Relaxed structures from a DFT study of the aqueous equilibrium [TiO(OH)4]²⁻ + C9H7NO ⇌ [TiO(C9H6NO)(OH)3]²⁻ + H2O; ligand, in any protonation state: 8-hydroxyquinolinate

They can include metastable forms and fragments. Learned potentials proposed many of the starting structures.

A dissolved species (9 C, 9 H, 1 N, 5 O and 1 Ti atoms, charge -2, singlet), relaxed in B3LYP-D4 in a continuum of water:
25
pbc="F F F"
Ti -0.518 2.06 -1.836
O 0.735 2.039 -0.152
C 0.955 1.03 0.659
C 1.828 1.11 1.751
C 2.041 0.007 2.605
C 1.4 -1.204 2.408
C 0.504 -1.341 1.316
C -0.206 -2.538 1.025
C -1.058 -2.587 -0.058
C -1.207 -1.432 -0.864
N -0.564 -0.306 -0.62
C 0.281 -0.231 0.442
H 2.35 2.053 1.934
H 2.734 0.121 3.444
H 1.569 -2.054 3.074
H -0.065 -3.41 1.669
H -1.614 -3.494 -0.303
H -1.876 -1.443 -1.731
O 0.925 1.137 -2.83
O -2.048 2.331 -0.598
O -0.248 3.661 -2.314
O -1.785 1.293 -3.168
H 0.936 0.18 -2.684
H -2.365 1.505 -0.206
H -2.705 1.513 -2.965

A dissolved species (9 C, 7 H, 1 N, 4 O and 1 Ti atoms, charge -2, singlet), relaxed in B3LYP-D4 in a continuum of water:
22
pbc="F F F"
Ti -1.371 -1.494 1.989
O -1.8 0.376 1.137
C -1.029 0.899 0.205
C -1.264 2.11 -0.447
C -0.365 2.581 -1.435
C 0.772 1.878 -1.796
C 1.051 0.64 -1.157
C 2.179 -0.177 -1.432
C 2.349 -1.364 -0.745
C 1.393 -1.748 0.223
N 0.331 -1.008 0.498
C 0.148 0.163 -0.165
H -2.15 2.693 -0.188
H -0.584 3.534 -1.925
H 1.455 2.256 -2.559
H 2.904 0.143 -2.185
H 3.207 -2.01 -0.936
H 1.507 -2.682 0.78
O -0.211 -1.835 3.242
O -1.829 -2.922 1.103
O -2.945 -1.126 3.142
H -3.749 -0.905 2.65

A dissolved species (9 C, 9 H, 1 N, 5 O and 1 Ti atoms, charge -2, singlet), relaxed in B3LYP-D4 in a continuum of water:
25
pbc="F F F"
Ti 1.291 2.474 -0.036
O 1.727 0.685 -0.978
C 1.063 -0.45 -0.919
C 1.498 -1.612 -1.564
C 0.762 -2.815 -1.487
C -0.42 -2.902 -0.773
C -0.906 -1.751 -0.099
C -2.107 -1.735 0.662
C -2.509 -0.574 1.288
C -1.707 0.586 1.156
N -0.588 0.605 0.457
C -0.17 -0.526 -0.169
H 2.429 -1.575 -2.136
H 1.144 -3.697 -2.01
H -0.985 -3.835 -0.717
H -2.7 -2.651 0.741
H -3.426 -0.534 1.878
H -2.003 1.522 1.643
O -0.086 2.873 -1.4
O 2.114 1.677 1.616
O 2.566 3.393 -0.672
O 0.312 3.642 1.228
H -0.912 2.398 -1.231
H 2.888 1.129 1.42
H 0.726 3.673 2.102

A dissolved species (9 C, 9 H, 1 N, 5 O and 1 Ti atoms, charge -2, singlet), relaxed in B3LYP-D4 in a continuum of water:
25
pbc="F F F"
Ti -0.555 -1.418 2.09
O -1.753 -0.898 0.225
C -1.19 -0.129 -0.664
C -1.795 0.274 -1.865
C -1.123 1.111 -2.781
C 0.16 1.577 -2.548
C 0.822 1.2 -1.35
C 2.137 1.618 -1.009
C 2.704 1.202 0.178
C 1.96 0.362 1.038
N 0.735 -0.043 0.75
C 0.152 0.353 -0.415
H -2.808 -0.074 -2.082
H -1.639 1.397 -3.703
H 0.672 2.224 -3.263
H 2.686 2.268 -1.696
H 3.712 1.508 0.465
H 2.384 0.017 1.985
O 0.069 -2.907 0.934
O -2.079 -2.482 2.758
O 0.665 -1.548 3.268
O -1.406 0.237 2.763
H -0.461 -2.966 0.126
H -1.958 -3.435 2.642
H -2.089 0.552 2.153

A dissolved species (9 C, 9 H, 1 N, 5 O and 1 Ti atoms, charge -2, singlet), relaxed in B3LYP-D4 in a continuum of water:
25
pbc="F F F"
Ti -0.065 1.302 2.274
O 0.214 -0.887 1.781
C 0.2 -1.224 0.521
C 0.372 -2.534 0.048
C 0.347 -2.827 -1.332
C 0.152 -1.844 -2.289
C -0.028 -0.5 -1.869
C -0.235 0.585 -2.763
C -0.401 1.861 -2.268
C -0.36 2.067 -0.869
N -0.169 1.078 -0.012
C -0.004 -0.192 -0.474
H 0.529 -3.335 0.775
H 0.487 -3.865 -1.649
H 0.135 -2.08 -3.355
H -0.261 0.392 -3.839
H -0.562 2.713 -2.931
H -0.488 3.068 -0.45
O -1.996 0.8 2.185
O 0.116 0.854 4.174
O 1.906 1.352 1.944
O -0.3 2.984 2.309
H -2.099 -0.147 2.018
H 0.261 -0.091 4.328
H 2.247 0.47 1.741

A dissolved species with 12 outer waters (9 C, 33 H, 1 N, 17 O and 1 Ti atoms, charge -2, singlet), relaxed in B3LYP-D4 in a continuum of water:
61
pbc="F F F"
Ti 0.004 -0.335 0.067
O -1.093 0.816 -1.513
C -0.367 1.499 -2.376
C -0.887 2.189 -3.473
C -0.039 2.917 -4.34
C 1.329 2.981 -4.141
C 1.902 2.293 -3.039
C 3.29 2.294 -2.737
C 3.753 1.597 -1.641
C 2.835 0.884 -0.837
N 1.537 0.863 -1.092
C 1.054 1.552 -2.164
H -1.964 2.163 -3.651
H -0.486 3.444 -5.187
H 1.976 3.548 -4.813
H 3.976 2.85 -3.38
H 4.813 1.58 -1.382
H 3.175 0.319 0.032
O 0.093 -1.67 -1.375
O -1.701 -1.119 0.729
O 1.227 -1.012 1.054
O -0.344 1.27 1.168
H -0.482 -1.457 -2.124
H -1.897 -1.961 0.294
H -1.064 1.84 0.846
O -0.231 -3.002 4.292
H -0.211 -3.166 5.246
H 0.411 -2.257 4.143
O -2.308 -1.412 3.32
H -1.68 -2.056 3.719
H -2.048 -1.346 2.357
O 1.35 -0.847 3.726
H 1.359 -0.915 2.731
H 0.665 -0.158 3.887
O -3.524 -0.227 -2.196
H -3.963 -0.182 -1.328
H -2.63 0.155 -2.014
O 3.454 -2.358 0.578
H 2.614 -1.859 0.803
H 3.354 -3.224 1.001
O -4.064 0.166 0.675
H -4.488 -0.05 1.534
H -3.184 -0.3 0.712
O -0.835 0.936 3.795
H -0.659 1.111 2.83
H -1.444 0.165 3.764
O 2.448 -4.986 -3.063
H 3.181 -5.048 -3.694
H 2.5 -4.059 -2.708
O -2.748 2.498 -0.117
H -2.199 1.961 -0.736
H -3.337 1.815 0.274
O 2.551 -2.449 -2.08
H 1.62 -2.152 -1.871
H 2.981 -2.466 -1.195
O 1.799 2.741 1.845
H 1.604 3.042 2.744
H 1.002 2.2 1.585
O -4.929 -0.676 3.245
H -4.006 -0.996 3.401
H -5.048 0.057 3.868

A dissolved species with 12 outer waters (9 C, 33 H, 1 N, 17 O and 1 Ti atoms, charge -2, singlet), relaxed in B3LYP-D4 in a continuum of water:
61
pbc="F F F"
Ti -0.218 -0.162 -0.33
O -0.914 0.545 -2.301
C -0.156 1.414 -2.95
C -0.491 1.983 -4.178
C 0.379 2.903 -4.809
C 1.587 3.272 -4.243
C 1.968 2.715 -2.994
C 3.184 3.016 -2.325
C 3.467 2.417 -1.114
C 2.534 1.514 -0.556
N 1.393 1.217 -1.153
C 1.094 1.79 -2.352
H -1.437 1.708 -4.649
H 0.082 3.329 -5.771
H 2.253 3.982 -4.738
H 3.885 3.721 -2.78
H 4.394 2.628 -0.578
H 2.727 1.03 0.403
O 0.649 -1.62 -1.335
O -1.868 -1.158 -0.129
O 0.692 -0.401 1.115
O -1.11 1.511 0.313
H 0.224 -1.832 -2.182
H -1.793 -2.042 0.276
H -1.779 1.871 -0.286
O -4.178 0.031 0.27
H -3.297 -0.444 0.175
H -4.073 0.592 1.053
O 1.094 -3.708 0.279
H 0.941 -2.961 -0.371
H 1.66 -3.299 0.967
O 1.498 -1.28 4.637
H 1.454 -1.658 5.527
H 0.604 -1.423 4.238
O -1.733 1.234 2.953
H -1.62 1.321 1.97
H -0.818 1.361 3.272
O -0.768 -1.492 3.101
H -0.217 -1.157 2.339
H -1.37 -0.734 3.244
O 1.203 1.255 3.187
H 1.058 0.678 2.389
H 1.425 0.617 3.889
O -2.133 -6.001 2.585
H -1.378 -6.278 3.125
H -1.846 -5.146 2.177
O -3.473 1.514 -2.042
H -3.804 1.043 -1.247
H -2.575 1.132 -2.188
O 2.591 -2.031 2.051
H 2.397 -1.971 3.006
H 1.947 -1.379 1.658
O 0.435 3.459 1.381
H -0.133 2.774 0.935
H 0.84 2.962 2.111
O -1.25 -1.706 -3.738
H -1.203 -0.84 -3.256
H -0.841 -1.53 -4.597
O -1.4 -3.629 1.424
H -0.497 -3.715 1.023
H -1.286 -2.941 2.119
